CCSD(T)//ωB97X-D3(BJ) gives gaseous MoF4(NH2) (name: amidotetrafluoromolybdenum) (remark: not checked against measurements; a large triples correction) an IE_v of 9.72 eV.

HSE06 hybrid DFT gives a P atom occupying a N lattice site (P_N) in wurtzite AlN (charge +3, spin 1/2, about C1 symmetry, nucleus: P with 1 N at 1.78 Å and 4 Al at 2.22 to 2.51 Å, part of the defect and with the most spin) (remark: a lower, rearranged state exists; the isotropic part lacks core polarization) a ³¹P principal hyperfine coupling constant (smallest in magnitude) of -147 MHz, a median-magnitude eigenvalue of A(³¹P) of -154 MHz and a ³¹P principal hyperfine coupling constant (largest in magnitude) of 492 MHz.

r2SCAN+rVV10 gives the band of the C-O stretch of CO bonded to Mo (the higher in wavenumber of 2 such; one mode per cell) at the reacting site after the step Mo(CO)6 → Mo(CO)5* + CO on NH2/NH-terminated β-Si3N4(0001) (6.0 NH2 nm⁻², 6.0 NH nm⁻²) (1.5 nm² cell) (remark: the product may have lower forms) a mean internuclear distance r of the bonds taking part in the stretch of 1.151 Å and a longitudinal Cartesian force constant between the bonded atoms of 99.5 eV/Å².

r2SCAN-D4//ωB97X-D3(BJ) predicts that the gas-phase abstraction reaction of MoOF4 with SiCl3 to give MoOF3 and SiCl3F (remark: the same calculation in ωB97M-V missed its lab check on activation energies; part of the path wasn't followed, so the barrier may be higher) has a transition-state enthalpy at 298 K (relative to the separated reactants, doublet path) of -22.7 kJ/mol.

PBEsol ΔSCF on r2SCAN+rVV10 geometries gives an F atom (bonded to Si; one of 2 alike) of intact adsorbed SiF4 on hydroxylated m-HfO2(-111) slab with 2.3 singly coordinated and 2.3 bridge-bonded OH groups per nm² of surface (coverage 0.76 per nm²) (remark: not checked against measurements) a ΔBE(F 1s) vs. F bonded to Si in SiF4(g) of -4.01 eV.

r2SCAN meta-GGA gives an In atom (bonded to 5 O and 1 H; to 6 O without the defect; 2.07 Å from the defect) at an O vacancy holding two H (charge +2; as one H on metal and a hydroxyl; the missing O was bonded to 2 In, 1 Ga and 1 Zn; nearest metals Ga at 2.0 Å, In at 2.2 Å, Zn at 2.5 Å, In at 2.5 Å and Zn at 3.2 Å) in amorphous InGaZnO4 (remark: such values missed their lab check, which had only other elements; a learned potential made the glass) a ¹¹⁵In C_Q of 153 MHz and a η (EFG) of 0.69.

HSE06 hybrid DFT gives the H-O pair (H_i–O_i) in low quartz (SiO2) (net spin 1 μB at charge 0 and 0 μB at charge -1, in a metastable form at charge 0) (remark: such energies were too low in their lab check) a classical (Franck-Condon) emission energy for radiative electron capture at charge 0 of 2.82 eV, a vertical defect-to-conduction-band transition energy, initial charge -1 of 6.87 eV, a vertical optical emission energy, defect to valence band, charge -1 before capture of 0.96 eV and an optical ionization energy (vertical) for hole detrapping from charge 0 of 5.00 eV.

rev-vdW-DF2 gives cyclo[CH(CH2CH3)CH2CH2CH2CH2]* → cyclo[C(CH2CH3)CH2CH2CH2CH2]* + H* on δ-Ni2Si(100) with Ni termination, lattice axes ordered b < a < c a TS C···H distance (bond cleavage) of 1.68 Å, a transition-state imaginary-mode wavenumber with immobile slab atoms, sign dropped of 877 cm-1, a Bader charge on the adsorbate in the transition state (net) of -0.12 e and a ZPVE correction to the forward barrier height of -0.14 eV.